The etch step (*O)2SiF2 + H2O(g) → (*O)SiF2(OH) + *OH (H2O breaking the Si-O back bond; once the site has reacted with 1 HF) on amorphous SiO₂ slab with an areal density of 4.1 OH per nm² (1.45 nm² cell, Si site starting with 1.57 and 1.58 Å bonds to F and 1.59 and 1.61 Å bonds to O) was studied in transition-state theory on ωB97M-V//r²SCAN+rVV10 (remark: r2SCAN+rVV10 missed its lab check on barriers; one patch of a glass that a learned potential made; one site of one small amorphous model; the surface is metastable, as it has a lower form), where its log10 of the pseudo-first-order rate constant in s⁻¹ per free site, from the gas at 1 Torr and 25 °C equals -8.6, its log10 of the pseudo-first-order rate constant in s⁻¹ per free site, from the gas at 1 Torr and 250 °C equals -4.2, its log10 of the pseudo-first-order rate constant in s⁻¹ per free site, from the gas at 1 Torr and 600 °C equals -1.7, its log10(k/s⁻¹) from the adsorbed state at 25 °C equals -8.3, its log10(k/s⁻¹) from the adsorbed state at 250 °C equals 0.4 and its log10(k/s⁻¹) from the adsorbed state at 600 °C equals 5.0.
Within ωB97M(2)//PBE0-D3(BJ), the gas-phase reaction SiMe3(iBu) → SiMe3 + iBu is found to have a bond dissociation enthalpy at 298 K of 376.5 kJ mol⁻¹.
Within r2SCAN meta-GGA, tantalum in an interstitial position in zinc-blende BP (F-43m) is found to have a minimum Ta–B interatomic distance in charge state -1 of 2.10 Å.
Within rev-vdW-DF2//r²SCAN+rVV10, the reaction O(surface) + 2 HF(g) → 2 F(surface) + H2O(g) on rearranged clean β-Ga₂O₃(010) following O → 2 F substitution at 5.1 sites/nm² (1.37 nm² supercell) (remark: not checked against measurements; a rebuilt layer, which a real surface needn't reach) is found to have a mean energy of reaction for building up this coverage from zero of -1.83 eV and a ΔEr averaged over the coverage interval starting at 2.9 nm⁻² and ending at this coverage of -1.78 eV.
Within vdW-DF2, PCl3 adsorbed on bare NiAl(110) (coverage 1.08 per nm², intact) (remark: at best metastable, as a reacted form is lower in r2SCAN+rVV10) is found to have a shortest interfacial P-Ni bond, adsorbate P to substrate Ni of 2.23 Å.
the conversion of adsorbed Mo(NH)Cl₃ to adsorbed Mo(HCl)NCl₂ on Mo/N-terminated β-Mo₂N(001) was studied in optB88-vdW//rev-vdW-DF2 (remark: this method puts whole depositions too far uphill; the program warned about an electronic state; a bond is so stretched that an adsorbate may be little more than its pieces), where its ΔE of reaction with adsorbates at infinite separation equals 2.07 eV.
Within HSE06 hybrid DFT, defect complex of an oxygen vacancy and an added chlorine atom near the a-SiO₂/a-InGaZnO₄ heterointerface (distance from interface 1 into the amorphous InGaZnO₄: 0.8 Å) (remark: one site in one model; this method missed its lab check) is found to have an a_iso (17O, atom with the most spin, q = +2) of -29.0 MHz.
SiH₃SiH₂ adsorbed on Mo(110) with an O precoverage of 10.7 nm⁻² (supercell area of 1.12 nm²) was studied in RPBE//rev-vdW-DF2 (remark: the same calculation in rev-vdW-DF2 missed its lab check on clean surfaces; the layer rearranges into a higher form than its reference, and a lower one may exist; an adsorbed state may be short-lived; the layer has a lower arrangement that the search missed), where its formation energy with SiH₄(g) and H₂(g) as reference states equals -0.34 eV and its change in adsorption energy relative to the clean surface (positive = weaker binding) equals 1.25 eV.